With r²SCAN+rVV10, we obtain for GdAg8Hg15BeB7Se32 (P-4) a volumetric mass density of 7.22 g/cm³, a decomposition energy (negative if stable) of 69 meV per atom and a cohesive energy of 2.98 eV atom⁻¹.
Calculations on rhombohedral Co<sub>2</sub>TeO<sub>6</sub> (R-3, #148) with r²SCAN+U+rVV10 yield a volumetric mass density of 5.86 g/cm³ and a decomposition energy (negative if stable) of 85 meV per atom.
With DFT (r2SCAN), we obtain for TaIrSn (F-43m) a volumetric mass density of 13.75 g/cm³ and a cohesive energy of 6.73 eV atom⁻¹.
Calculations on tetragonal Cs<sub>2</sub>Hg (P4<sub>2</sub>/mnm, #136) with DFT (r2SCAN) yield a volumetric mass density of 3.34 g/cm³, a decomposition energy (negative if stable) of 53 meV per atom, a cohesive energy of 0.72 eV atom⁻¹ and a N(E<sub>F</sub>) of 0.66 per eV per atom.